crystal  space group  case  functional  remark  static dielectric constant
K2AlTlTe4  I-42m  -  DFT (PBEsol)  doubtful  13.6
triclinic Mg2Cd2Se2TeS  No. 1  -  r2SCAN+D4  -  8.2
monoclinic Ac2NTeI  No. 12  -  r2SCAN meta-GGA  -  14.2
CsCdTlCl6  P312  +1.5% biaxial strain in the (0001) plane  DFT (PBEsol)  -  7.4
trigonal B6PAs3Sb2  No. 156  -  DFT (PBEsol)  doubtful  10.6
monoclinic Cu2Sc2S3Te  No. 5  -  DFT (PBEsol)  doubtful  27.3
K3Lu3SeS5  P31m  -  DFT (PBEsol)  -  12.5
monoclinic thallium(I) hexafluoroantimonate  No. 12  -  DFT (PBEsol)  -  5.0